First-principles data

formula  case  theory  remark  surface-normal component of the infrared intensity per cell [km/mol]
α-cristobalite SiO2(101) with a single-silanol density of 4.9 nm⁻²  band of the skeletal bend at CH bonded to two C and Hf (the lower in wavenumber of 2 such; 2 modes per cell) at the reacting site after the step O-Hf(C5H5)(NMe2)(OH)* + H2O → O-Hf(C5H5)(OH)2* + HNMe2 (earlier: HfCp(NMe2)3 binds at O-H and loses NMe2 as HNMe2, then H2O replaces the grafted group's NMe2 with OH, releasing HNMe2), lateral cell size 1.6 nm²  rev-vdW-DF2  not checked against measurements; the product may have lower forms  0.5